DFT results

formula, symmetry, case, functional, remark, result
interstitial O2 molecule in amorphous In-Ga-Zn oxide (In:Ga:Zn = 1:3:6), -, "at a void-edge site hosting molecular O2 (S = 1) at q = 0, neither O coordinated to a metal", HISS, "a learned potential made the glass; not checked against measurements, and a related check on crystals missed; one site in one model", acceptor level (0/−) below Ec 1.52 eV
Al(CH3)3/Ru(10-11), -, -, detailed balance with unit sticking on optB88-vdW//rev-vdW-DF2, "the same calculation in rev-vdW-DF2 missed its lab check on binding energies; some starts fell apart, so it may be short-lived", "desorption rate constant at 200 °C, log10(k/s⁻¹) -5.2; desorption rate constant at 300 °C, log10(k/s⁻¹) -1.2; desorption rate constant at 400 °C, log10(k/s⁻¹) 1.6"
low-cristobalite SiO2(101) (single-silanol coverage: 4.9 nm⁻²), -, "band of the O-H stretch of weakly hydrogen-bonded OH bonded to Si (2 modes per cell) at the reacting site before the step O-H* + Mo(NtBu)2(NMe2)2 → O-Mo(NtBu)2(NMe2)* + HNMe2, supercell cross-section 1.6 nm²", GGA-PBEsol, not checked against measurements, out-of-plane IR intensity per cell 28 km/mol
"Ag cluster with 6 atoms on H-covered Si(111), at one H per top Si atom", -, energetically preferred flat adsorption geometry, r2SCAN+rVV10, -, shortest intracluster Ag–Ag distance 2.69 Å; d_min(H_surf) 1.98 Å; net Bader charge of the cluster 0.10 e; net Hirshfeld spin moment of the cluster 0.0 Bohr magnetons; adhesion energy relative to the free cluster frozen in its supported geometry (positive = bound) 1.66 eV
"TiN(111), with a full layer of NH in the places of the next N", -, "band of the skeletal bend at NH bonded to three Ti (mixed with the antisymmetric Ti-N stretch of NH bonded to three Ti; Ti-N stretch of NH bonded to three Ti; 21 modes per cell), supercell cross-section 0.9 nm²", rev-vdW-DF2, "such values missed their lab check in r2SCAN+rVV10; an idealized termination; less sure, as it couples to atoms that were held", intensity-weighted ⟨ν̃_harm⟩ 454 cm^-1
atomic Br adsorbed on bare α-Al2O3(0001), -, coverage 0.73 per nm², r2SCAN+rVV10, -, "adsorbate charge state from Bader charge analysis (net charge, electron gain negative) -0.64 e; vacuum level shift upon adsorption 0.40 eV; adsorbate spin magnetic moment from Hirshfeld partitioning (absolute value) 0.23 Bohr magnetons"
low-density a-InGaZnO4 (ρ = 5.53 g/cm³), -, "O atom (bonded to 1 In, 1 Ga and 1 Zn; 3.31 Å from the defect) at an O vacancy (charge +2; the missing O was bonded to 3 Ga and 1 Zn; nearest metals Ga at 2.1 Å, Zn at 2.3 Å, Ga at 2.4 Å, Ga at 2.4 Å and Ga at 3.1 Å)", r²SCAN, such values missed their lab check; a learned potential made the glass, ¹⁷O quadrupole coupling constant (C_Q) 4.00 MHz; EFG asymmetry parameter η 0.11
molybdenum (Mo), Im-3m, Ni dissolved, optB86b-vdW on r2SCAN geometries, the same calculation in r2SCAN missed its lab check on differences between solutes, "equilibrium activation enthalpy of vacancy-assisted diffusion, with its most stable site as the zero of energy 3.70 eV"
amorphous HfO2 with 6.7 OH per nm², -, "O atom (bonded to H and C, and to Hf of the surface) of intact adsorbed iPrOH, coverage 0.84 per nm²", r2SCAN+rVV10, "one small patch, and a learned potential made the glass", d(O–H) 0.97 Å; d(O–C) 1.45 Å; r(O_ads–Hf_surf) 2.39 Å; height z (z = 0 at the top heavy atom of the adsorbate-free surface) -1.4 Å
Si2N2O, -, "recoiling O atom, sinoite structure, axes c < b < a, bonded to 2 Si, 200-atom cell at 0 K, kicked about 3° off the line of one of its bonds, away from that neighbour, 29° from pointing at a bonded neighbour, 99° from the c axis, on a line that passes 0.5 Å from the N atom 2.7 Å ahead, one trajectory after a recoil of 20.6 eV", r²SCAN, not checked against measurements, maximum potential energy along the trajectory relative to the perfect crystal 16.77 eV
Si4O5N2 with an amorphous structure, -, "one He atom, bottleneck of one cell, ring = 6 Si + 1 N + 5 O, d(bottleneck center–nearest atom) = 2.13 Å in the unperturbed host, guest–host d_min = 2.27 Å for He···O", r2SCAN on r2SCAN+rVV10 geometries, not checked against measurements; a learned potential made the glass, "activation energy for permeation, from the gas phase to the top of the easiest path through the glass 0.42 eV; migration energy Em (deepest site to the peak of the lowest-barrier path across the glass) 0.42 eV"
Mo-substitutional Pd in freestanding ML 2H-MoTe2, -, -, dielectric-dependent range-separated hybrid r2SCAN, -, q at EF = E_VBM + Eg/2 0.00 e; most positive stable charge state 1 e; lower limit of the stable charge-state range -1 e